DFT results

Within r²SCAN+rVV10, In₂TeSe (space group P6̄m2) is found to have an effective hole mass parallel to the ab plane of 1.3 m_0 and a hole effective mass along the c axis of 0.090 m_0.
Within r2SCAN, MgAl₂GeN₄ (space group I4̄2m) is found to have an effective hole mass parallel to the ab plane of 2.0 m_0 and a hole effective mass along the c axis of 2.0 m_0.
Within r²SCAN+rVV10, Cs₂AgPmI₆ (space group P3̄m1) is found to have an effective hole mass parallel to the ab plane of 1.3 m_0 and a hole effective mass along the c axis of 4.1 m_0.
Within r2SCAN, Ba3NiON2 (space group P4/mmm) is found to have an effective hole mass parallel to the ab plane of 12 m_0.
Within r2SCAN, Cs₃PO₃F₂ (space group Fmm2) is found to have a hole effective mass along the a axis of 3.2 m_0 and an effective hole mass parallel to b of 34 m_0.
Ag₂HgSiSeS₃ (space group Cm) was studied in r2SCAN, where its effective hole mass parallel to b equals 0.55 m_0, its m* of holes at 5° from the a-axis equals 1.1 m_0 and its effective mass of holes at 5° to the ab-plane normal equals 7.2 m_0.
Within r2SCAN, Li₃OsCl₈ (space group C222) is found to have a hole effective mass along the a axis of 1.3 m_0 and a hole effective mass along the c axis of 19 m_0.
Within r2SCAN, Na₅AgF₆ (space group C2/m) is found to have a hole mass 4° off [101] of 7.2 m_0.
Within r2SCAN, SrSiN₂ (space group C2/c) is found to have an effective mass of holes at 2° to the bc-plane normal of 3.0 m_0, an effective hole mass parallel to b of 3.2 m_0 and a m_h at 2° to [001] of 11 m_0.
K2NaAlO3 (space group Cmme) was studied in r2SCAN, where its hole effective mass along the a axis equals 3.2 m_0, its effective hole mass parallel to b equals 3.4 m_0 and its hole effective mass along the c axis equals 4.2 m_0.
Li2HPO3·H2O (space group P21/c) was studied in r²SCAN+rVV10, where its effective mass of holes at 8° to the ab-plane normal equals 1.7 m_0, its m* of holes at 8° from the a-axis equals 8.0 m_0 and its effective hole mass parallel to b equals 14 m_0.
LaBiS₃ (space group P2₁/c) was studied in r²SCAN+rVV10, where its effective hole mass parallel to b equals 0.81 m_0, its hole mass 16° off [101] equals 0.98 m_0 and its m_h* along [101̄] equals 1.6 m_0.
Within r²SCAN+rVV10, Tl₃Br₂Cl (space group Immm) is found to have an effective hole mass parallel to b of 0.41 m_0, a hole effective mass along the a axis of 0.45 m_0 and a hole effective mass along the c axis of 0.47 m_0.
BiSF (space group P3m1) was studied in r²SCAN+rVV10, where its effective hole mass parallel to the ab plane equals 0.92 m_0 and its hole effective mass along the c axis equals 1.2 m_0.
Within r²SCAN+rVV10, Ga₇Se₁₀ (space group R32) is found to have an effective hole mass parallel to the ab plane of 6.5 m_0 and a hole effective mass along the c axis of 4.7 m_0.
Ag2S (space group P4/nmm) was studied in r2SCAN, where its effective hole mass parallel to the ab plane equals 0.46 m_0 and its hole effective mass along the c axis equals 0.62 m_0. Experimentally, Ag2S (α, acanthite, P21/c) has a hole mass of 1.096 m_e (polycrystal). Experimentally, Ag2S (α, monoclinic, P21/c) has a hole mass of 7.8 m_e (density-of-states).